First-principles data

Task: estimate the ωB97X-D3(BJ) result for gaseous MoSCl (name: chlorosulfidomolybdenum).
Answer: ω_1 (harmonic, 3 modes in ascending order) 85 1/cm, ω_2 (harmonic, 3 modes in ascending order) 396 1/cm and ω_3 (harmonic, 3 modes in ascending order) 584 1/cm

Q: What does r²SCAN+rVV10 give for the band of the bend of OH bonded to two Al and Hf (the lower in wavenumber of 2 such; 2 modes per cell) at the reacting site before the step O-H* + O-HfCl3* → (O)2HfCl2* + HCl (earlier: HfCl4 binds at O-H and loses Cl as HCl) on α-Al2O3(0001) (hydroxylated, bridging OH: 15.3 nm⁻²) (1.4 nm² cell) (remark: such values missed their lab check in r2SCAN+rVV10)?
A: The intensity-weighted mean harmonic frequency is 875 1/cm and the harmonic frequency ω of the deuterated analog (D for H) is 680 1/cm.

Task: estimate the PBEsol result for the band of the Ge-H stretch of GeH3 bonded to Si (one mode per cell) at the reacting site after the step GeH4(g) → GeH3* + H* (at the two atoms of one dimer (bare Si and bare Si)) on clean Si0.25Ge0.75(001)-2×1 (2.5 nm² cell) (remark: the product may have lower forms).
Answer: harmonic vibrational wavenumber ν̃ 2080 1/cm

Task: estimate the rev-vdW-DF2 result for the band of the Si-O stretch of OH bonded to Si (mixed with the motion of the slab's own bonds; 4 modes per cell) at the reacting site before the step O-H* + Hf(NEtMe)4 → O-Hf(NEtMe)3* + HNEtMe on OH-terminated amorphous SiO2 (4.1 OH nm⁻²) (1.5 nm² cell) (remark: such values missed their lab check in r2SCAN+rVV10; one small patch, and a learned potential made the glass).
Answer: intensity-weighted mean harmonic frequency 935 1/cm

Task: estimate the RPBE at r²SCAN's lattice result for C on Si's site next to Ge on Si's site in beta-Si3N4 in P63/m (charge 0, Cs symmetry, local vibrational mode: the 2nd highest of 4, in a phonon gap) (remark: its lab check passed, but had no case like this).
Answer: ω_harm 805 1/cm

Q: What does r2SCAN give for a substitutional Si dopant adjacent to interstitial H in cubic diamond (carbon) (charge -1, C3v symmetry, local vibrational mode: the 2nd highest of 2, 2-fold degenerate)?
A: The ω_harm is 1896 1/cm and the wavenumber ν̃ in the harmonic approximation from the smaller displacement set of the XC functional comparison is 1901 1/cm.

Task: estimate the r²SCAN+rVV10 result for the band of the scissor of SiH2 bonded to C and Ge (one mode per cell) at the reacting site after the step SiH3CH3(g) → SiH2CH3* + H* (at neighbouring atoms of two dimers in one row (bare Ge and bare Ge)) on silicon (001) (clean, 2x1 reconstruction) (2.4 nm² cell) (remark: the product may have lower forms).
Answer: harmonic vibrational wavenumber ν̃ 936 1/cm and harmonic frequency ω of the deuterated analog (D for H) 688 1/cm

Q: What does PBEsol give for the band of the O-H stretch of hydrogen-bonded OH bonded to two Hf (2 modes per cell) at the reacting site before the step O-H* + Hf(OMe)4 → O-Hf(OMe)3* + MeOH on hydroxylated m-HfO2(-111) with 2.3 terminal and 2.3 bridging OH groups per nm² (1.3 nm² cell) (remark: such values missed their lab check in r2SCAN+rVV10)?
A: The intensity-weighted mean harmonic frequency is 2684 1/cm.

Task: estimate the PBEsol at r²SCAN's lattice result for C incorporated on the O sublattice in zincite (zinc oxide) (charge 0, Cs symmetry, local vibrational mode: the only one) (remark: its lab check passed, but had no case like this; may lie within the host's longitudinal optical band).
Answer: vibrational wavenumber in the harmonic approximation using a cell with 72 sites and a single k point 579 1/cm

Q: What does RPBE give for F incorporated on the S sublattice adjacent to interstitial H in molybdenite (molybdenum disulfide) in P63/mmc, No. 194 (2H polytype, at the measured lattice, charge 0, Cs symmetry, local vibrational mode: the highest of 3, mainly a stretch of Mo-H)?
A: The ω_harm is 2029 1/cm.

Q: What does PBEsol at r²SCAN's lattice give for As incorporated on the N sublattice adjacent to interstitial H in α-gallium nitride (charge +1, Cs symmetry, local vibrational mode: the 3rd highest of 4, a bend or wag of H across its bond to N)?
A: The vibrational wavenumber in the harmonic approximation using a cell with 72 sites and a single k point is 785 1/cm.

Task: estimate the r²SCAN+rVV10 result for a loss peak (mostly the Ge-H stretch of GeH bonded to three Ge; the higher in wavenumber of 2 such) in the infrared difference spectrum (after less before, reacting groups only, field normal to the surface, 20 cm-1 line width) of the step H2S(g) → SH* + H* (at two bonded surface atoms (bare Ge and bare Ge)) on (110)-oriented germanium with hydrogen surface termination outside the reaction site (1.4 nm² cell) (remark: the product may have lower forms).
Answer: harmonic vibrational wavenumber ν̃ 2041 1/cm

Task: estimate the PBEsol result for the band of the bend of GeH bonded to three Si (mixed with the bend of GeH bonded to Ge and two Si; 2 modes per cell) at the reacting site before the step Si-H* + MoO2Cl2 → Si-MoO2Cl* + HCl on H/Si0.5Ge0.5(100)-(2×1) with two H per dimer (one on each atom) (1.2 nm² cell) (remark: one random arrangement of the alloy).
Answer: intensity-weighted mean harmonic frequency 542 1/cm

Q: What does r2SCAN give for interstitial H in hexagonal lanthanum oxide in P-3m1, No. 164 (charge +1, Cs symmetry, local vibrational mode: the 3rd highest of 3, a bend or wag of H across its bond to O) (remark: its lab check passed, but had no case like this; the structure may be metastable in r2SCAN; may lie within the host's longitudinal optical band)?
A: The ω_harm is 563 1/cm.

Q: What does HSE06 at r²SCAN's lattice give for B on Si's site next to interstitial F in 4H-SiC in P63mc (4H polytype, charge 0, Cs symmetry, local vibrational mode: the 2nd highest of 4, mostly of atoms other than the defect's F and B, in a phonon gap) (remark: its lab check passed, but had no case like this; the structure may be metastable in r2SCAN)?
A: The ω_harm is 735 1/cm.

Task: estimate the HSE06 at r²SCAN's lattice result for Cl incorporated on the O sublattice adjacent to interstitial H in monoclinic zirconia (charge 0, at a 3-fold site of O, C1 symmetry, local vibrational mode: the 3rd highest of 3).
Answer: vibrational wavenumber in the harmonic approximation using a cell with 72 sites and a single k point 903 1/cm